First-principles data

* pristine tungsten (100) surface, one impact of a neutral 25 eV He atom, incident along the normal, on a line that passes 0.35 Å from W 1.5 Å below the top and 1.87 Å from W 3.1 Å below the top, slab at 0 K: r²SCAN molecular dynamics (remark: one trajectory, not a mean) maximum penetration depth of He below the topmost surface atom (negative if above it) 0.59 Å, smallest projectile–W internuclear distance during the collision 1.03 Å, highest single-atom tungsten recoil energy in the target 1.51 eV